DFT results

According to LAK on r²SCAN geometries, an O atom (bonded to 2 In and 2 Zn; 3.85 Å from the defect) at an O vacancy holding one H (charge -1; as H on metal; the missing O was bonded to 3 In and 1 Zn; nearest metals Zn at 1.8 Å, In at 1.8 Å, In at 2.2 Å, Zn at 2.9 Å and In at 3.2 Å) in amorphous indium zinc oxide with an atomic In:Zn ratio of 2:1 (remark: such values missed their lab check; a learned potential made the glass; it may ionize in a larger cell; metals trap two of the electrons, and in HSE06 such forms are almost never as stable as charge +1) has a quadrupole coupling C_Q of ¹⁷O of 2.07 MHz.
According to harmonic transition-state theory on optB88-vdW//rev-vdW-DF2, the elementary step O2* → 2O* on Rh(111) with a Cl precoverage of 6.0 × 10¹⁴ atoms/cm² (1.01 nm² cell) (remark: the same calculation in rev-vdW-DF2 missed its lab check on clean surfaces' barriers; any barrier to entering the layer is left out) has a log10 of the reaction probability per collision from the gas (300 °C, if the layer doesn't block it) of 0.0.
According to DFT (r2SCAN), the Σ9 (221)[1-10] symmetric tilt grain boundary in CsCl-type IrAl (remark: not checked against measurements) has a work of separation of 3.36 J/m².
At the DFT (r2SCAN) level, an SnS-type monolayer of SnTe (at +2% strain along the armchair axis with the other axis held, relaxed from a polar start) (remark: not checked against measurements) shows a valence band maximum relative to the vacuum above of -4.387 eV and a conduction band minimum relative to the vacuum above of -3.271 eV.